## gaseous WO3, name: tungsten trioxide
binary-encounter-Bethe (BEB) theory on Hartree-Fock orbitals with an ωB97M-V threshold results
remark: not checked against measurements; Hartree-Fock's electronic state may differ from DFT's
electron-impact TICS at 100 eV: 8.39 Å²
electron-impact TICS at 200 eV: 7.22 Å²
electron-impact TICS at 500 eV: 4.54 Å²
electron-impact TICS at 1000 eV: 2.83 Å²

## amorphous In-Ga-Zn oxide (In:Ga:Zn = 3:1:2), Zn atom (bonded to 4 O; 3.96 Å from the defect) at an O vacancy holding one H (charge -1; as H on metal; the missing O was bonded to 2 In and 2 Zn; nearest metals In at 1.3 Å, In at 1.7 Å, In at 2.8 Å, Zn at 3.8 Å and Ga at 3.8 Å)
r²SCAN results
remark: not checked against measurements; a learned potential made the glass; metals trap two of the electrons, and in HSE06 such forms are almost never as stable as charge +1; without the cell's charged background, about 0.2 eV higher per unit of positive charge; with the core hole its sign may differ
initial-state Zn 1s core-level binding energy shift relative to the Zn average in the defect-free film: 0.15 eV
Zn 1s BE shift (initial state only, same atom, defective minus pristine): -0.53 eV

## rutile TiO<sub>2</sub> (P4<sub>2</sub>/mnm, no. 136), vacancy–Al complex (V<sub>O</sub>–Al<sub>Ti</sub>), charge 0, spin 1/2, about C1 symmetry, nucleus: Ti with 6 O at 1.86 to 2.04 Å, 2.8 Å from the atom with the most spin
DD-PBE0 on HSE06 geometries results
remark: hardly checked against measurements for such a metal; much of the isotropic part may be the PAW potential's error; the orbital term is left out, and may be large
isotropic hyperfine parameter a for ⁴⁷Ti: 7.37 MHz

## rearranged NH<sub>2</sub>- and NH-terminated amorphous Si<sub>3</sub>N<sub>4</sub> surface at an adsorbed HCl coverage of 6.9 nm⁻², reaction HCl(g) → HCl(surface, split or whole), periodic surface cell, 1.16 nm² in area
r2SCAN+rVV10 results
remark: not checked against measurements; a rebuilt layer, which a real surface needn't reach; its edge-sharing tetrahedra may be unusually reactive; one patch of a glass that a learned potential made
mean ΔE<sub>rxn</sub> from zero up to this coverage: -1.37 eV
interval-averaged reaction energy (coverage from 5.2/nm² to the current coverage): -0.98 eV

## SiMe2(NMe2)2 adsorbed on bare Co(0001), coverage 1.19 × 10¹⁴ cm⁻², molecular state
rev-vdW-DF2 results
length of the shortest adsorbate-to-surface N-Co bond: 2.29 Å

## the gas-phase dissociation Ga(allyl)Me → Ga(allyl) + CH3
CCSD(T)//ωB97X-D3(BJ) results
remark: not checked against measurements
bond cleavage energy at 0 K: 1.17 eV

## gaseous Pd(hfac)2, name: bis(hexafluoroacetylacetonato)palladium
ωB97M-V without VV10//ωB97X-D3(BJ) results
dipole moment: 0.00 D

## CaSi<sub>2</sub> (R-3m, no. 166), Ca excess of 0.2 at.%
PBEsol + transition-state theory with r2SCAN vibrations results
remark: the same calculation in r2SCAN missed its lab check on diffusion in compounds; a lower path may exist
local Arrhenius slope −k<sub>B</sub> ∂ln D/∂(1/T) at 300 °C for net-transport, non-tracer D of whole formula units within the basal plane: 2.44 eV
log10 of the mass-transport (not tracer) diffusion coefficient of whole formula units in cm²/s at 100 °C in the basal plane: -35.0
log10 of the mass-transport (not tracer) diffusion coefficient of whole formula units in cm²/s at 300 °C in the basal plane: -23.6
log10 of the mass-transport (not tracer) diffusion coefficient of whole formula units in cm²/s at 400 °C in the basal plane: -20.4

## InGaZnO<sub>4</sub> (amorphous, quench rate = 270 K/ps), O atom (bonded to 1 In and 2 Ga; to 2 In and 2 Ga without the defect; 3.65 Å from the defect) at interstitial H (charge +1; as a hydroxyl; nearest metals Zn at 2.4 Å, In at 2.6 Å, Ga at 2.6 Å, In at 2.8 Å and In at 2.9 Å)
LAK on r2SCAN geometries results
remark: such values missed their lab check; a learned potential made the glass
¹⁷O quadrupole coupling constant (C_Q): 3.44 MHz

## Ni<sub>2</sub>SnP (Pnma, no. 62), r2SCAN-relaxed structure, b < c < a
r2SCAN+SOC results
specific Sharvin conductance, (111) plane: 0.565 ×10¹⁵ S/m²

## layered hexagonal (held flat) Al0.67Sc0.33N with B on 8.33% of the cation sites, clamped to the wurtzite phase's (0001) plane at -2% biaxial strain, one quasi-random Al28Sc16B4N48 cell
LDA results
remark: not checked against measurements
a lattice parameter: 3.165 Å
lattice constant c: 4.623 Å

## saddle-point configuration for an inward F hop at the Si-terminated CoSi<sub>2</sub>(111) surface, the most weakly bound atom of an adsorbed layer of 10.1 F atoms/nm² (5 per cell), with the others left on the surface, between its most stable site up to 2.58 Å deep and that 2.58 to 5.16 Å deep
rev-vdW-DF2 results
height of the fluorine atom over the uppermost atoms of the pristine surface: -2.71 Å
distance between F and the closest Si atom: 1.70 Å
distance between F and the closest Co atom: 2.04 Å
distance from F to its nearest F neighbor in the adlayer: 4.62 Å
Bader charge on F: -0.92 e

## the reaction CH3CHCH* → CH3CCH* + H* on Mo(110)
harmonic transition-state theory on RPBE//rev-vdW-DF2 results
remark: no saddle, as the path falls straight to the products
log10 of the backward rate constant in site⁻¹ s⁻¹ at 300 °C and unit coverages: 2.7

## zinc-blende SiGe (F-43m), vacancy of Si, an ordered alloy, in its lowest form at each charge
r²SCAN results
remark: not checked against measurements
relaxation volume (charge state +1, electron reservoir at the VBM): -7.9 Å3
V<sub>rel</sub> (q = +1, E<sub>F</sub> = CBM): -10.7 Å3
biaxial strain coefficient of the defect formation energy ((001) plane, tensile positive), lowest value over all orientations, charge state +1, Fermi energy at the valence-band edge: 23 meV/%
maximum dE_f/dε over defect orientations for biaxial tensile strain in the (001) plane, q = +1, E<sub>F</sub> at the VBM: 69 meV/%
lowest slope of formation energy vs. tensile strain among defect orientations, uniaxial stress along [110], charge +1, Fermi level at the valence band maximum: -24 meV/%
maximum strain derivative of the defect formation energy over orientations, uniaxial tension along [110], charge state +1, Fermi level at the VBM: 46 meV/%

## gas-phase ion-pair formation e⁻ + HfF4(py) → HfF3(py)⁺ + F⁻ + e⁻, py: pyridine
B2GP-PLYP-D3(BJ)//ωB97X-D3(BJ) results
remark: not checked against measurements
0 K thermochemical threshold energy: 8.83 eV

## (Ca, Si)-codoped w-AlN with Ca on 12.5% and Si on 12.5% of cation sites, relaxed lattice parameters and positions (zero stress), one Al<sub>36</sub>Ca<sub>6</sub>Si<sub>6</sub>N<sub>48</sub> SQS, no configurational averaging
r²SCAN results
low-frequency dielectric constant for E ⊥ c, clamped cell: 8.85
static dielectric constant along c at fixed strain: 9.92